Compound & Symmetry & Case & Theory & Remark & ΔE_B(Be 1s) relative to Be_B (q = -1) [eV] \\
\hline
BN (boron nitride) & F-43m & Be on the B site neighboring C on the N site, charge 0, atom: Be with 3 N at 1.59 Å and 1 C at 2.04 Å, part of the defect & HSE06 ΔSCF on r2SCAN geometries & such values missed their lab check, which had only other elements; less sure, as charge may have moved towards the hole & 1.76 \\